Calculated properties

spinel Sn$_2$SiN$_4$ | r2SCAN+rVV10 | calculated smallest direct gap 2.07 eV
YRhWO6 (P212121) | r2SCAN meta-GGA | calculated smallest direct gap 0.84 eV
KBaAuTe (potassium barium gold telluride) (P4/nmm, No. 129) | HSE06 hybrid DFT | calculated smallest direct gap 2.41 eV | bandgap calculated with spin–orbit coupling (SOC) 1.95 eV
NaCdP (P4/nmm) | HSE06 hybrid DFT | calculated smallest direct gap 0.92 eV